Computed values

Calculations on a neutral oxygen vacancy defect (site 5 of 6) in SnSiGeO₆ (space group P1, No. 1) (27-atom cell) with PBEsol yield a mean radial displacement of the defect's first coordination shell (positive outward) of -0.241 angstrom and a max. displacement of host atoms of 0.446 angstrom.

With RPBE, we obtain for a two-dimensional (2D) nanosheet of InGaS₂ a calculated energy gap of 2.23 eV.

Calculations on orthorhombic barium iodide(001) surface (space group Pnma, No. 62) (10.6 Å film) with r2SCAN (remark: doubtful: it includes the strain energy of another functional's geometry) yield a γ_surf of 0.13 J/m2.

With HSE06@PBE, we obtain for a film, in (0001) orientation, of rhodium(III) sulfide (Rh₂S₃) (about 8 Å thick, with In for the outermost Rh) a calculated energy gap of 2.01 eV.